GFN1-xTB (tight binding) run on Mo6PbS8 Chevrel phase, (0001)-plane biaxial strain: -1.5% finished: DOS within ~0.4 eV of EF = 0.607 states/eV per atom, strain energy per atom = 4.031 meV/atom, avg. in-plane stress (+ = tension) = -2.276 GPa
DFT-LDA run on cubic vanadium monoxide, (110)-plane biaxial strain: +3% finished: DOS within ~0.4 eV of EF = 0.822 states/eV per atom, max. atomic spin moment ms = 1.387 μ_B
PBE+rVV10L run on NbWHf2Ge8 (Pmmm) finished: DOS within ~0.4 eV of EF = 0.427 states/eV per atom
GGA-PBEsol run on WNbAl10 (P312), -3% strain applied along the [0001] axis (remark: doubtful) finished: DOS within ~0.4 eV of EF = 0.299 states/eV per atom
AM05 run on Bi2Sr2CaCu2O8 (I4/mmm), at 4.5 GPa (remark: doubtful) finished: DOS within ~0.4 eV of EF = 0.166 states/eV per atom
SCAN run on ordered Ta0.5Nb0.5WSe4 (Pmm2) finished: DOS within ~0.4 eV of EF = 0.335 states/eV per atom
r2SCAN+D3(BJ) run on W3NbS4Te4 (Pm), (010)-plane biaxial strain: -2.4% finished: DOS within ~0.4 eV of EF = 0.305 states/eV per atom, strain energy per atom = 8.893 meV/atom, avg. in-plane stress (+ = tension) = -2.755 GPa
GGA-PBEsol run on TaNb2WO8 (P-1), -3% strain applied along the [010] axis finished: DOS within ~0.4 eV of EF = 0.407 states/eV per atom, strain energy per atom = 10.29 meV/atom, uniaxial tensile stress (negative in compression) = -10.21 GPa
GGA-PBE run on Rh2Ni3Al10 (P4/mmm), (001)-plane biaxial strain: +3% finished: DOS within ~0.4 eV of EF = 0.419 states/eV per atom, strain energy per atom = 18.44 meV/atom, avg. in-plane stress (+ = tension) = 6.013 GPa
SCAN run on ordered NiGe0.25Si0.75 (P2_1) finished: DOS within ~0.4 eV of EF = 0.280 states/eV per atom
WC run on Bi7AsTe4 (P3m1) finished: DOS within ~0.4 eV of EF = 0.464 states/eV per atom
GGA-PBEsol run on HgBa2Ca2Zn3O8 (P4/mmm) finished: DOS within ~0.4 eV of EF = 0.133 states/eV per atom